r2SCAN run on NbAl3 (I4/mmm), D022 structure, in shear on (110) along [1-11], other stresses relaxed finished: true shear stress τ at γ = 1.4% = 1.46 GPa, true shear stress τ at γ = 3.5% = 3.63 GPa, true shear stress τ at γ = 7% = 7.12 GPa, true shear stress τ at γ = 10.5% = 10.4 GPa, true shear stress τ at γ = 14% = 13.2 GPa, true shear stress τ at γ = 17.5% = 15.2 GPa
r2SCAN run on ZrN (Fm-3m), in shear on (110) along [001], other stresses relaxed finished: true shear stress τ at γ = 1.4% = 1.77 GPa, true shear stress τ at γ = 3.5% = 4.45 GPa, true shear stress τ at γ = 7% = 9.07 GPa, true shear stress τ at γ = 10.5% = 14.1 GPa, true shear stress τ at γ = 14% = 19.3 GPa, true shear stress τ at γ = 17.5% = 24.4 GPa